| compound | method | valence offset (film less substrate) [eV] | conduction offset (film less substrate) [eV] |
|---|---|---|---|
| P-4m2 AlGaAs2(100) [zincblende (110)] on R-3m CuGaO2(01-12) | r²SCAN+rVV10 with HSE06 band edges | 0.812 | 0.122 |